Calculated properties

| formula | space group | method | remark | result | experiment |
|---|---|---|---|---|---|
| hexagonal Ta2N | P-31m | DFT-r2SCAN | - | shear modulus 163 GPa; Young's modulus of elasticity 414 GPa; Poisson's ratio 0.27; volumetric mass density 15.7 g/cm^3; B 302 GPa; universal anisotropy 0.17 | Ta2N (P63/mmc): Young's modulus 350 GPa (as-sputtered, less dense than annealed film, on sapphire, nanoindentation); Ta2N (hexagonal L'3, P63/mmc): density 15.86 g/cm³ (X-ray density); Ta2N (phase not stated): bulk modulus 360 GPa |
| Cs2NpB2O7 | C2/c | r²SCAN+U | - | magnetization M 0.08 μB/atom | - |
| LiOsO2F2 | P21/c | DFT-r2SCAN | - | electron DOS effective mass 9.2 m_0; CB effective density of states at 300 K 7e+20 cm⁻³; spacing of the two lowest conduction bands in the spin channel of the CBM 0.00 eV; hole effective mass 2.6 m_0; hole density-of-states effective mass 12 m_0; N_v at 300 K 1e+21 cm⁻³ | - |
| Cs2GaTiI6 | Immm | r²SCAN+U+rVV10 | - | modulus of the Ti atomic spin moment with SO coupling 1.00 μ_B | - |
| SrCuW2O8 | P-1 | r²SCAN+U | - | largest local spin moment inside an integration sphere 0.70 μ_B | - |
| Y12Co5Sn | Immm | DFT-r2SCAN | - | electric field gradient V_zz at Sn 3.90 ×10²¹ V/m²; quadrupole asymmetry parameter for tin 0.79 | - |
| LiCeSn2Br8 | P2/m | r²SCAN+U | - | electron effective mass m* 50.00 m_0 | - |
| RbLiPuTe3 | Cmcm | r²SCAN+rVV10 | - | Li quadrupolar coupling constant C_Q (absolute value) 0.041 MHz; highest nuclear quadrupole resonance frequency of lithium 0.022 MHz | - |
| Fe3Co4Ge2 | P-3m1 | DFT-r2SCAN | - | logarithmic volume derivative of the magnetic moment 0.81; B 182 GPa | - |
| Mg3Rh2Cu | P4/mmm | DFT-r2SCAN | - | perceptual lightness L* 84; redness (a*) -1; b* value 6; C* 6 | - |
| Cs2TcCl2F4 | C2/m | r²SCAN+rVV10 | - | electric field gradient V_zz at Cs -6.58 ×10²¹ V/m²; quadrupole asymmetry parameter for cesium 0.75; Cs quadrupolar coupling constant C_Q (absolute value) 0.546 MHz; highest nuclear quadrupole resonance frequency of cesium 0.110 MHz; electric field gradient V_zz at Tc 7.14 ×10²¹ V/m²; quadrupole asymmetry parameter for technetium 0.33 | - |
| Mn4Ni5Zn | P4/mmm | DFT-r2SCAN | metallic, and in good metals electrons carry most of the heat | bulk-to-shear modulus ratio 2.05; longitudinal sound velocity v_L 5.71 km s⁻¹; transverse wave speed c_T 3.10 km s⁻¹; Debye sound velocity v_D 3.46 km s⁻¹; Debye temperature 447 K; glass limit of κ_lat 1.2 W/mK | - |
| ZrMnGe | P4/nmm | DFT-r2SCAN | - | electric field gradient V_zz at Zr -3.18 ×10²¹ V/m²; quadrupole asymmetry parameter for zirconium 0.00; Zr quadrupolar coupling constant C_Q (absolute value) 13.5 MHz; highest nuclear quadrupole resonance frequency of zirconium 4.06 MHz; electric field gradient V_zz at Mn -0.46 ×10²¹ V/m²; quadrupole asymmetry parameter for manganese 0.00 | - |
| AuInZrTe3 | P2_1/m | r²SCAN+rVV10 | - | average QTAIM atomic volume of Au 23.1 Å³; average QTAIM atomic volume of In 27.6 Å³; average QTAIM atomic volume of Zr 14.8 Å³; average QTAIM atomic volume of Te 35.4 Å³ | - |
| BaCoSn3 | I4mm | DFT-r2SCAN | - | Fermi-level DOS projected onto Ba 5d orbitals (per eV per Ba atom) 0.21; Fermi-level DOS projected onto Co 3d orbitals (per eV per Co atom) 0.96; Fermi-level DOS projected onto Sn 5s orbitals (per eV per Sn atom) 0.050; Fermi-level DOS projected onto Sn 5p orbitals (per eV per Sn atom) 0.23 | - |
| MgSnO3 | R3c | r²SCAN shifted to the HSE06 gap | - | energy at which direct absorption first reaches 1 per micrometre 4.29 eV; calculated E_onset − E_g 0.15 eV; energy at which direct absorption first reaches 10 per micrometre 4.98 eV; direct contribution to the absorption coefficient at 589 nm 0.00 per μm; maximum theoretical PV efficiency for a 0.5-micrometer-thick absorber (direct absorption only) 0.0 % | - |